| Formula | Case | Functional | Remark | Calculated mean energy of the impurity band in the gap (above the valence band edge) [eV] | Calculated bottom of the impurity band in the gap (above the valence band edge) [eV] | Calculated top of the impurity band in the gap (above the valence band edge) [eV] | Filling of the impurity band in the gap [%] | Share on O of the impurity band in the gap [%] | Share on O's neighbors of the impurity band in the gap [%] |
|---|---|---|---|---|---|---|---|---|---|
| Ge (Fd-3m) with O on 1.56% of the Ge sites (6.8×10²⁰ cm⁻³) | periodic array of neutral dopants, at the undoped r2SCAN lattice, site symmetry mm2, no spin-orbit coupling, conduction band edge taken at L | HSE06 on r2SCAN geometries | not checked against measurements; another form is close in energy, and other methods may prefer it | 0.46 | 0.20 | 0.73 | 0.0 | 3 | 38 |